tantalum niobium nitride (TaNbN) [P-3m1] | r2SCAN meta-GGA | density of states within about 0.2 eV of the Fermi energy 0.428 states/eV per atom
hafnium zirconium tantalum silicide (Hf2ZrTaSi2) [Fmm2] | r2SCAN meta-GGA | density of states within about 0.2 eV of the Fermi energy 0.397 states/eV per atom